Calculated properties

We ran GGA-PBEsol on MnFeNi (space group P3m1) (+5.4% shear strain between [0001] and [1-100]) and found that its density of electronic states g(E) within roughly 0.2 eV on either side of the Fermi level is 1.272 states/eV per atom, its mean carrier speed at the Fermi energy is 2.812 10⁵ m/s, its elastic strain energy is 11.63 meV/atom and its shearing stress is 6.897 GPa.
When Sn₃S₅Se (space group P3m1) is calculated with LDA, the hole effective mass (harmonic mean over directions) is 0.567 m0.
When NaSn3 (space group Pm-3m) (+1.2% uniaxial strain along [001]) is calculated with GGA-PBEsol, the crystal density is 6.128 g/cm^3, the average nearest-neighbour interatomic distance is 3.294 angstrom, the smallest first-neighbour distance of sodium is 3.294 angstrom, the longest Na bond length in the first coordination shell is 3.321 angstrom and the average transverse strain is -0.414 %.
When TiAl (space group R3̄m) is calculated with GGA-PBEsol, the density of electronic states g(E) within roughly 0.2 eV on either side of the Fermi level is 1.084 states/eV per atom, the mean carrier speed at the Fermi energy is 2.882 10⁵ m/s and the ΔE relative to P6̄m2 is 64.10 meV/atom.
We ran HSE on NaAu2N (space group P4/mmm) and found that its computed minimum direct band gap is 0.183 eV.
We ran HSE on Al2SbBi (space group R3m) and found that its computed E_gap is 1.2 eV.
We ran rVV10 on SnGeTe₂ (space group Pm) and found that its V/N is 32 Å3/atom.
When W4S3Se5 (space group Pm) (+2.4% shear strain between [010] and [001]) is calculated with GFN1-xTB (tight binding) (remark: doubtful), the average electron effective mass is 0.65 m0.
We ran GGA-PBE on Ti2V2AlN3 (space group P63mc) (at 4 GPa) and found that its density of electronic states g(E) within roughly 0.4 eV on either side of the Fermi level is 0.564 states/eV per atom.
We ran PBE+D3(BJ) on Hf₂TiS₃Se₃ (space group P3m1) ((0001) biaxial strain, ε = +1.2%) and found that its elastic strain energy is 2.784 meV/atom and its avg. in-plane stress (+ = tension) is 1.788 GPa.
When LaIrP (space group I41md) (-0.75% biaxial strain in the (110) plane) is calculated with GGA-PBEsol, the lowest zone-centre optic mode frequency (negative when imaginary) is 81.63 cm^-1.
When HgCd₄S₄Se (space group I4̄m2) is calculated with LDA, the hole effective mass (harmonic mean over directions) is 0.158 m0.
When Sn₃P₂S₃ (space group P6̄2m) is calculated with PET-OMat-S (machine-learned potential), the lowest zone-centre optic mode frequency (negative when imaginary) is -101.4 cm^-1.
When SbAl₂PAs₂ (space group I4̄m2) (under 2 GPa) is calculated with PET-OMAD-S (machine-learned potential), the V/N is 24 Å3/atom.
We ran PBE+D3(BJ) on Pt2SSe3 (space group C2/m) and found that its formation enthalpy is -0.4 eV per atom.
We ran MACE-MPA-0 (machine-learned potential) on Ca₂ZrTiO₄S₂ (space group I4mm) (remark: without LO-TO splitting) and found that its top zone-centre optical mode is 683 cm^-1.